- tungsten boride WB in Pnma: PBEsol, harmonic lowest Γ-point optical phonon frequency (PBEsol, negative if imaginary) 90 cm-1, highest Γ-point phonon frequency without LO-TO splitting (PBEsol) 699 cm-1, min ωph(q) over cell-doubling q (PBEsol, < 0 if imaginary) 28 cm-1, PBEsol frequency of the most unstable phonon mode (negative, or 0 if no mode is unstable) 0 cm-1, maximum lattice vibrational frequency at the PBEsol level 713 cm-1, ⟨ωph⟩ from PBEsol 362 cm-1
- Ba4In10Sn13 intermetallic in I-43m, element: Ba: PBEsol, harmonic lowest Γ-point optical phonon frequency (PBEsol, negative if imaginary) 12 cm-1, highest Γ-point phonon frequency without LO-TO splitting (PBEsol) 186 cm-1, min ωph(q) over cell-doubling q (PBEsol, < 0 if imaginary) 13 cm-1, PBEsol frequency of the most unstable phonon mode (negative, or 0 if no mode is unstable) 0 cm-1, maximum lattice vibrational frequency at the PBEsol level 186 cm-1, ⟨ωph⟩ from PBEsol 92 cm-1